{"formula": "Y3Co2Ni", "sg": "P4/mmm", "xc": "r2SCAN", "unscreened intraband plasma energy [eV]": 4.43, "smallest principal Drude plasma energy ħω_p [eV]": 4.20, "first (lowest) plasmon energy [eV]": 10.39, "solar-weighted absorptance of an optically thick sample [%]": 48, "daylight transmittance of a 10 nm film [%]": 30, "width of the energy range where the principal components of Re ε differ in sign [eV]": 0.00}
{"formula": "GdRuIrSi2", "sg": "I-4m2", "xc": "r2SCAN", "mean net atomic charge of Gd from Bader analysis [e]": 1.67, "mean net atomic charge of Ru from Bader analysis [e]": -0.95, "mean net atomic charge of Ir from Bader analysis [e]": -1.82, "mean net atomic charge of Si from Bader analysis [e]": 0.55}
{"formula": "Ba3In2O5Te", "sg": "P4/mmm", "xc": "GW (G0W0@HSE06)", "theoretical band gap [eV]": 1.5}
{"formula": "CeGaSe2", "sg": "P2_1/m", "xc": "r2SCAN shifted to the HSE06 gap", "theoretical absorption onset relative to the band gap [eV]": 0.29, "direct optical absorption onset E_onset at 10 μm⁻¹ [eV]": 2.96, "direct optical absorption coefficient α at λ = 589 nm [per μm]": 0.00, "ideal solar cell efficiency for a 0.5 μm thick absorber with direct absorption only [%]": 10.7}